Calculated properties

Compound & Space group & System & Theory & Elastic stiffness c33 [GPa] & Elastic stiffness c44 [GPa] & Hill-averaged Poisson ratio & Longitudinal wave velocity of the polycrystalline aggregate [km s⁻¹] & Polycrystalline transverse sound velocity [km s⁻¹] & Debye temperature ΘD from the average sound velocity [K] \\
\hline
W-Pd compound WPd8 & I4/mmm, tetragonal & in the WRu8 lattice & PBEsol & 397.6 & 153.8 & 0.347 & 5.686 & 2.755 & 385.9 \\